DFT results

[HSE] Si vacancy with added H near the interface of SiO2 on Si(001) (model 3), d_int = 3.4 Å (in Si, from interface #1) (remark: one site in one model; includes a wider rearrangement of the stack; its rebonding leaves an atom further out short of a bond; this method missed its lab check): defect level (+1/0) above EV of silicon = 0.23 eV, defect level (0/-1) above EV of silicon = 0.73 eV